Computed values

α-quartz SiO₂ (P3₂21), nearest-neighbor Vac(O)–Vac(O) pair, charge state +2 | r2SCAN (remark: such values missed their lab check; an unsure alignment) | initial-state ΔBE(O 1s) vs. defect-free crystal (single atom at r = 2.4 Å from defect center) 1.91 eV | initial-state ΔBE(O 1s) vs. defect-free crystal (single atom at r = 2.6 Å from defect center) 1.87 eV | initial-state ΔBE(O 1s) vs. defect-free crystal (single atom at r = 2.7 Å from defect center) 1.79 eV | initial-state ΔBE(O 1s) vs. defect-free crystal (single atom at r = 2.8 Å from defect center) 2.51 eV | initial-state ΔBE(O 1s) vs. defect-free crystal (single atom at r = 3.0 Å from defect center) 2.56 eV | initial-state ΔBE(O 1s) vs. defect-free crystal (single atom at r = 4.3 Å from defect center) 3.89 eV
monoclinic HfO2 (P21/c), Sn on Hf's site, charge 0 | r2SCAN (remark: such values missed their lab check) | initial-state ΔBE(O 1s) vs. defect-free crystal (single atom at r = 3.6 Å from defect center) 0.00 eV